DFT results

Compound & Case & Functional & Remark & Result \\
\hline
β-Si3N4(0001) with 6.0 NH2 and 6.0 NH per nm² & etch step (*N)Si(OH)3 + H2O(g) → *NH + Si(OH)4(g) (H2O breaking the last Si-N back bond, with a neighbouring group of the surface as the proton's relay; once the site has reacted with 2 H2O), 1.50 nm² cell & HSE06-D3(BJ)//r²SCAN+rVV10 & r2SCAN+rVV10 missed its lab check on barriers; a lower path may exist & Ea (from the adsorbed state) 1.86 eV; TS energy relative to isolated reactants 1.27 eV; activation energy of the reverse reaction starting from the adsorbed products 2.41 eV \\
non-crystalline SiO2 with free OH at an areal density of 1.4 nm⁻² & etch step (*O)2SiF2 + HF(g) + H2O(g) → (*O)SiF3 + *OH + H2O(g) (HF breaking the Si-O back bond, with H2O as the proton's relay; once the site has reacted with 1 HF), attack on the 1.60 Å bond of the Si with pre-reaction bonds to F (1.58, 1.58 Å) and O (1.59, 1.60 Å), in a cell of 1.45 nm² & rev-vdW-DF2//r²SCAN+rVV10 & r2SCAN+rVV10 missed its lab check on barriers; a higher saddle may lie on the way; one patch of a glass that a learned potential made; one site of one small amorphous model; the saddle covers only a later part of the step; the saddle may be that of another motion; the surface is metastable, as it has a lower form & Ea (from the adsorbed state) 0.49 eV; TS energy relative to isolated reactants -0.64 eV \\
GaAs (111)A (clean, 2x2 reconstruction) & reaction PH2C(CH3)3(g) → PHC(CH3)3* + H* (dissociative adsorption; PHC(CH3)3 goes to the Ga atom and H to the As atom) at two bonded surface atoms (bare Ga and bare As), 1.66 nm² supercell & RPBE//r²SCAN+rVV10 & r2SCAN+rVV10 missed its lab check on barriers & Ea from the adsorbed state 1.40 eV; ETS relative to separated reactants 1.32 eV; reverse barrier 0.87 eV \\
Si(100)-(2×1) with a monolayer of hydrogen (one H on every dimerized Si) & reaction Si-H* + AlMe3 → Si-Me* + AlHMe2 (ligand's swap with surface hydrogen), cell area 1.18 nm² & rev-vdW-DF2//r²SCAN+rVV10 & not checked against measurements & activation energy Ea measured from the adsorbed state 0.88 eV; TS energy relative to isolated reactants 0.38 eV; reverse barrier height measured from the adsorbed product state 0.89 eV; largest energy rise from any state to any later state along the reaction coordinate, including product desorption 0.88 eV \\
glassy La2Si2O7 & reaction Si-O + NH3 → Si-NH2 + H-O of one molecule with one Si-O bond, for the bond with the lowest-energy transition state found & rev-vdW-DF2 on r²SCAN+rVV10 geometries & barely checked against measurements; a learned potential made the glass; probably about 0.2 eV too low, to judge by coupled cluster on molecules; the search is unsure in glasses with a metal; includes the molecule's move from another atom, where it may react more easily & Ea (from the molecule's lowest state next to the bond) 0.89 eV \\
bare tetragonal W2N(001), of the β-Mo2N type & etch step XeF2(g) → F (on 1 W) + XeF (near the surface, with no covalent bond to it) (XeF2 breaking its Xe-F bond), 1.46 nm² supercell & r²SCAN+rVV10 & not checked against measurements; no saddle was found; the surface is metastable, as it has a lower form & Ea from the initial state of the path 0.00 eV \\
Ru(10-10) with 1.1 Cl per nm² on its terrace & etch step *RuCl2 + *Cl → RuCl3(g) (the Ru is an adatom, and takes Cl from the terrace), 0.92 nm² cell & r²SCAN+rVV10 & not checked against measurements; its electronic state is in doubt; r2SCAN+rVV10's magnetism here may be an artefact & forward activation energy 0.46 eV; activation energy of the reverse reaction, measured from the adsorbed products 0.11 eV \\
Ge(111) whose top-layer Ge atoms each carry one F & etch step (*Ge)3GeF + NH3(g) → (*Ge)3Ge(NH2) + HF(g) (NH3 replacing F), 1.25 nm² supercell & HSE06-D3(BJ)//r²SCAN+rVV10 & r2SCAN+rVV10 missed its lab check on barriers; the saddle may be that of another motion & E_act relative to an intermediate state 0.51 eV; transition state energy with respect to the separated reactants -0.25 eV; reverse reaction barrier with an intermediate as the initial state 0.23 eV; maximum energy climb along the path through desorption, from any state to a later one 0.86 eV \\
InF3(01-12) & ligand transfer F* + Ga(CH3)3 → CH3* + GaF(CH3)2, which hands CH3 to a top In atom (originally bonded to 6 F), 1.17 nm² cell & r²SCAN+rVV10 & this method missed its lab check on barriers; a higher saddle may lie on the way; a ligand has nearly transferred in the adsorbed state; the barrier may be largely the molecule's release from another site; the saddle may be that of another motion & Ea from the adsorbed state 0.82 eV \\
amorphous LaAlO3 & reaction Al-O + NH3 → Al-NH2 + H-O of one molecule with one Al-O bond, at one 1.81 Å bond picked as typical, with the attacked Al bonded to 4 O, and the leaving O to 2 Al and 2 La at angles of 94°, 97° and 158° to the bond & r²SCAN+rVV10 & barely checked against measurements; a learned potential made the glass; other bonds change too; probably about 0.2 eV too low, to judge by coupled cluster on molecules; the search is unsure in glasses with a metal; includes the molecule's move from another atom, where it may react more easily; the attacked bond doesn't fully break & Ea (from the molecule's lowest state next to the bond) 1.66 eV \\
hydroxylated monoclinic HfO2(-111), with 2.3 terminal OH and 2.3 bridging OH per nm² & reaction O-H* + Fe(iPr-amd)2 → O-Fe(iPr-amd)* + HiPr-amd (first ligand exchange; iPr-amd = N,N'-diisopropylacetamidinato), 1.31 nm² cell & HSE06-D3(BJ)//r²SCAN+rVV10 & r2SCAN+rVV10 missed its lab check on barriers; crowded by its periodic images & Ea from the adsorbed state 0.53 eV; ETS relative to separated reactants -1.68 eV; reverse reaction barrier relative to the adsorbed product state 0.89 eV \\
clean GaSb(110) & etch step SF4(g) → F (on 1 Ga) + SF3 (on 1 Sb) (SF4 breaking its S-F bond), cell area 1.58 nm² & r²SCAN+rVV10 & not checked against measurements; no saddle was found; the barrier from the intact adsorbed state is unknown & Ea from the start of the path 0.00 eV \\
H-covered silicon (001) surface with 2×1 periodicity, apart from the reaction site, containing one subsurface P atom just under the reaction site & reaction SiH2Cl2(g) → SiH2Cl* + Cl* (dissociative adsorption) at the two atoms of one dimer (bare Si and bare Si), 2.36 nm² supercell & r²SCAN+rVV10 & this method missed its lab check on barriers; a lower path may exist & Ea from the adsorbed state 0.24 eV; effective energy barrier (largest climb from any state to any later state on the path) 0.24 eV \\
otherwise hydrogen-terminated Ge(111) surface & reaction CH3* + H* → CH4(g) (recombinative desorption) at two neighbouring top atoms (Ge-CH3 and Sn-H), 1.25 nm² supercell & r²SCAN+rVV10 & this method missed its lab check on barriers & activation energy barrier (Ea) 2.28 eV; reverse reaction barrier relative to the adsorbed product state 1.57 eV \\
clean (110) face of AlSb & reaction SiH4(g) → SiH3* + H* (dissociative adsorption; SiH3 goes to the Sb atom and H to the Al atom) at two bonded surface atoms (bare Al and bare Sb), 1.61 nm² supercell & HSE06-D3(BJ)//r²SCAN+rVV10 & r2SCAN+rVV10 missed its lab check on barriers & Ea from the adsorbed state 1.09 eV; ETS relative to separated reactants 0.57 eV; reverse barrier 1.35 eV; effective energy barrier (largest climb from any state to any later state on the path) 1.09 eV \\
F-terminated Si0.5Ge0.5(100)-(2×1) with one F per dimer atom & etch step H(g) → H (on the site's neighbour Ge), with the surface's Ge-Ge parted (the first reaction of H• near the Ge-Ge back bond of (*Ge)(*Si)(*SiF)GeF), near the site: one Ge that starts bonded to Si at 2.37, Ge at 2.43, Ge at 2.45 and Ge at 2.45 Å, 1.22 nm² cell & r²SCAN+rVV10 & this method missed its lab check on barriers; another bond may react more easily; no saddle was found; one random arrangement of the alloy; semilocal DFT tends to lower or remove radicals' barriers & Ea from the start of the path 0.00 eV \\
(100)-oriented LiF surface & ligand transfer F* + CH3COCl → Cl* + CH3COF, which hands Cl to a top Li atom (originally bonded to 5 F), 1.18 nm² supercell & rev-vdW-DF2//r²SCAN+rVV10 & r2SCAN+rVV10 missed its lab check on barriers; a lower path may exist; the saddle may be that of another motion & Ea from the adsorbed state 1.23 eV; transition state energy with respect to the separated reactants 0.93 eV; activation energy of the reverse reaction, measured from the adsorbed products 1.08 eV; maximum energy climb along the path through desorption, from any state to a later one 1.23 eV \\
zinc-blende ZnS(110) at full H2S coverage (one per top Zn), one third dissociatively adsorbed as SH and H & reaction S-H* + InMe3 → S-InMe2* + CH4 (first ligand exchange), 1.22 nm² supercell & r²SCAN+rVV10 & this method missed its lab check on barriers & Ea from the adsorbed state 0.25 eV; ETS relative to separated reactants -0.65 eV; reverse reaction barrier relative to the adsorbed product state 2.21 eV; overall barrier height, largest energy difference between any state and a later, higher one, counting desorption 0.25 eV \\
unpassivated W(110) surface & reaction TiCl2* → TiCl* + Cl* (further dissociation; following TiCl4 → TiCl3* + Cl* and then TiCl3* → TiCl2* + Cl*; the grafted Ti is bonded to four W of the surface), 1.13 nm² supercell & r²SCAN+rVV10 & not checked against measurements & activation energy barrier (Ea) 0.70 eV; reverse barrier 0.07 eV \\
hydroxylated rutile SnO2(110) with 4.7 terminal and 4.7 bridging OH groups per nm² & reaction O-H* + InCp → O-In* + CpH (first ligand exchange), 1.29 nm² supercell & r²SCAN+rVV10 & this method missed its lab check on barriers; a higher saddle may lie on the way; sensitive to the slab's thickness; the path was followed in a higher electronic state & Ea from the adsorbed state 0.95 eV; ETS relative to separated reactants -0.34 eV; reverse reaction barrier relative to the adsorbed product state 0.50 eV \\
β-ZrF4(-111) & ligand transfer F* + BBr3 → Br* + BFBr2, which hands Br to a top Zr atom (originally bonded to 6 F), 1.80 nm² cell & HSE06-D3(BJ)//r²SCAN+rVV10 & r2SCAN+rVV10 missed its lab check on barriers & Ea from the adsorbed state 0.54 eV; transition state energy with respect to the separated reactants -0.09 eV; activation energy of the reverse reaction, measured from the adsorbed products 0.88 eV; maximum energy climb along the path through desorption, from any state to a later one 0.54 eV \\
hydroxylated wurtzite ZnO(0001), with 5.6 bridging OH per nm² & reaction O-Sn(OMe)3* + H2O → O-Sn(OH)(OMe)2* + MeOH (co-reactant's ligand exchange; following O-H* + Sn(OMe)4 → O-Sn(OMe)3* + MeOH; the grafted Sn is bonded to one O and one OH of the surface), 1.08 nm² cell & RPBE//r²SCAN+rVV10 & r2SCAN+rVV10 missed its lab check on barriers; a higher saddle may lie on the way; the barrier may be largely the molecule's release from another site; the polar slab has an unscreened field & Ea from the adsorbed state 0.54 eV; ETS relative to separated reactants 0.05 eV; reverse reaction barrier relative to the adsorbed product state 0.19 eV; overall barrier height, largest energy difference between any state and a later, higher one, counting desorption 0.54 eV \\
O-terminated TiN(111) (O in all next-layer N positions) with H on one O in three & reaction O-H* + TiCl4 → O-TiCl3* + HCl (first ligand exchange), 0.93 nm² supercell & RPBE//r²SCAN+rVV10 & r2SCAN+rVV10 missed its lab check on barriers; a structure isn't fully relaxed & Ea from the adsorbed state 0.37 eV; ETS relative to separated reactants 0.97 eV; reverse reaction barrier relative to the adsorbed product state 0.50 eV; overall barrier height, largest energy difference between any state and a later, higher one, counting desorption 0.97 eV \\
pristine InP(110) surface & reaction Ti(NMe2)4 → Ti(NMe2)3* + NMe2* (dissociative adsorption), 1.47 nm² supercell & ωB97M-V//r²SCAN+rVV10 & r2SCAN+rVV10 missed its lab check on barriers; a higher saddle may lie on the way; the saddle covers only a later part of the step; the saddle may be that of another motion & Ea from the adsorbed state 0.58 eV; ETS relative to separated reactants -1.12 eV; effective energy barrier (largest climb from any state to any later state on the path) 0.58 eV \\